Q: What does rev-vdW-DF2 give for solid Fe(C19H33)(C5H5) (C19H33 has SMILES CCCCCCCCCCCCCCc1ccc[cH-]1) (molecular crystal, sp. gr. C2/c, Z(primitive) = 4) (remark: this method missed its lab check on differences between like compounds; this functional's sublimation energies depend on the pseudopotentials)?
A: The electronic sublimation energy (no vibrational corrections) is 188.3 kJ/mol, the sublimation enthalpy at 298 K, estimated as the static lattice energy magnitude minus 2RT is 183.3 kJ/mol, the negative of the intermolecular contribution to the lattice energy (−U_inter) is 190.5 kJ/mol and the conformational energy change from the in-crystal to the relaxed gas-phase geometry is -2.2 kJ/mol.

Task: estimate the HSE06 hybrid DFT result for a complex of substitutional Ti on the Al site and substitutional Ca on the Al site in w-AlN (charge +1, spin 1/2, about C1 symmetry, nucleus: N with 4 Al at 1.85 to 1.90 Å, 2.79 Å from the atom with the most spin).
Answer: nitrogen-14 hyperfine interaction tensor eigenvalue closest to zero 0.31 MHz, ¹⁴N principal hyperfine coupling constant (middle by magnitude) 0.33 MHz, largest-magnitude principal value of the ¹⁴N hyperfine tensor 9.46 MHz and part of the ¹⁴N hyperfine constant a_iso due to core-electron spin polarization -2.88 MHz